Simulation summary

Experimentally, Fe3Ga (Fm-3m) has an ordered moment of 2.18 μB (for Fe, 298 K, site D). DFT (PBEsol) gives D03 Fe3Ga (space group Fm-3m) a DOS near EF (about ±0.2 eV) of 0.811 states/eV per atom, a Fermi velocity averaged over the Fermi surface of 2.583 10⁵ m/s, a spin polarization P close to the Fermi level of -41.53 % and a largest local magnetic moment (spin contribution) of 2.365 μ_B.

SevenNet-0+D3(BJ) (machine-learned potential) predicts that a neutral W-site vacancy (next to 4 S and 2 Se) in W2Mo2S7Se (space group Cm) (24-atom supercell, referenced to the pure elements) has an E_f of 4.63 eV.